Computed values

Crystal & Case & Theory & Remark & Result \\
\hline
a-SiO2 (4.1 OH/nm²) & reaction O-H* + Ru(tmm)(CO)3 → O-Ru(CO)3(tmm·H)* (Ru(tmm)(CO)3 = tricarbonyl(trimethylenemethane)ruthenium) at a full inhibitor layer of HCOOH (bound by HCOOH + OH* → CHO2* + H2O; 4.1 per nm²), less one molecule per cell,, at a gas pressure of 10 Pa, in a 1.45 nm² simulation cell & transition-state theory on optB88-vdW//r2SCAN+rVV10 & not checked against measurements; one patch of a glass that a learned potential made; the slab has a lower form; with estimated vibrations & Arrhenius parameter E_a for the rate constant from the adsorbed state at 250 °C 1.19 eV; log10 of the first-order rate constant for reaction of the adsorbed species, in s⁻¹, at 250 °C 0.4; common logarithm of the rate coefficient for the reverse process (per second) at 250 °C 5.4; log10(forward TOF / s⁻¹) at 250 °C, without the back reaction -6.9 \\
F/NH-terminated amorphous Si3N4 (4.3 F nm⁻², 4.3 NH nm⁻²) & reaction N-H* + Ru(tmm)(CO)3 → N-Ru(CO)3(tmm·H)* (Ru(tmm)(CO)3 = tricarbonyl(trimethylenemethane)ruthenium), at a gas pressure of 10 Pa, in a 1.16 nm² simulation cell & transition-state theory on rev-vdW-DF2//r2SCAN+rVV10 & this method missed its lab check on sticking probabilities; its edge-sharing tetrahedra may be unusually reactive; one patch of a glass that a learned potential made; the saddle may be that of another motion; the slab has a lower form & Arrhenius parameter E_a for the rate constant from the adsorbed state at 250 °C 1.38 eV; log10 of the first-order rate constant for reaction of the adsorbed species, in s⁻¹, at 250 °C -0.8; common logarithm of the rate coefficient for the reverse process (per second) at 250 °C 2.8; log10(forward TOF / s⁻¹) at 250 °C, without the back reaction -9.1 \\
clean copper (111) surface & reaction [C4H9S]* + MoO2Cl2 → Cl* + [C4H9S]MoO2Cl at a full inhibitor layer of butanethiol (bound by BuSH → C4H9S* + ½ H2; 6.1 per nm²), less one molecule per cell,, at a gas pressure of 10 Pa, in a 1.48 nm² simulation cell & transition-state theory on rev-vdW-DF2//r2SCAN+rVV10 & not checked against measurements; from a constrained structure, not a true saddle; the top may be a constrained point on the way into the layer; with estimated vibrations & Arrhenius parameter E_a for the rate constant from the adsorbed state at 400 °C 0.44 eV; log10 of the first-order rate constant for reaction of the adsorbed species, in s⁻¹, at 400 °C 9.1; common logarithm of the rate coefficient for the reverse process (per second) at 400 °C 10.7; log10 of the reactive uptake coefficient at 400 °C -2.7 \\
bare Ru(0001) & reaction HfCp(NMe2)3 → C11H22HfN3* + H* (by C-H scission; HfCp(NMe2)3 = (cyclopentadienyl)tris(dimethylamido)hafnium) at a full inhibitor layer of C6H6 (bound by C6H6 → C6H6*; 2.5 per nm²), less one molecule per cell,, 1.57 nm² cell, gas at 10 Pa & transition-state theory on optB88-vdW//r2SCAN+rVV10 & not checked against measurements; an unconfirmed saddle; the inhibitors move aside, over an unknown barrier; with estimated vibrations & Arrhenius parameter E_a for the rate constant from the adsorbed state at 250 °C 0.75 eV; log10 of the first-order rate constant for reaction of the adsorbed species, in s⁻¹, at 250 °C 5.8; common logarithm of the rate coefficient for the reverse process (per second) at 250 °C 5.6; log10 of the reactive uptake coefficient at 250 °C -3.3 \\
amorphous Al2O3 with 7.2 OH per nm² & reaction [C6H6N]* + MoCp2H2 → H* + [C6H6N]MoH(C5H5)2 (MoCp2H2 = bis(cyclopentadienyl)dihydridomolybdenum) at a full inhibitor layer of aniline (bound by aniline + OH* → C6H6N* + H2O; 4.5 per nm²), less one molecule per cell,, 1.11 nm² cell, gas at 10 Pa & transition-state theory on HSE06-D3(BJ)//r2SCAN+rVV10 & not checked against measurements; from a constrained structure, not a true saddle; one patch of a glass that a learned potential made; the slab has a lower form; with estimated vibrations & Arrhenius parameter E_a for the rate constant from the adsorbed state at 250 °C 3.12 eV; log10 of the first-order rate constant for reaction of the adsorbed species, in s⁻¹, at 250 °C -17.8; log10 of the reactive uptake coefficient at 250 °C -28.6 \\
a-HfO2 (6.7 OH/nm²) & reaction O-H* + HfCp(NMe2)3 → O-Hf(C5H5)(NMe2)2* + HNMe2 (HfCp(NMe2)3 = (cyclopentadienyl)tris(dimethylamido)hafnium) at a full inhibitor layer of acetic acid (bound by AcOH + OH* → C2H3O2* + H2O; 6.7 per nm²), less one molecule per cell,, at a gas pressure of 10 Pa, in a 1.19 nm² simulation cell & transition-state theory on rev-vdW-DF2//r2SCAN+rVV10 & not checked against measurements; a surface atom is drawn up, over an unknown barrier; from a constrained structure, not a true saddle; one patch of a glass that a learned potential made; the top may be a constrained point on the way into the layer; with estimated vibrations & Arrhenius parameter E_a for the rate constant from the adsorbed state at 250 °C 2.50 eV; log10 of the first-order rate constant for reaction of the adsorbed species, in s⁻¹, at 250 °C -16.0; log10 of the reactive uptake coefficient at 250 °C -29.5 \\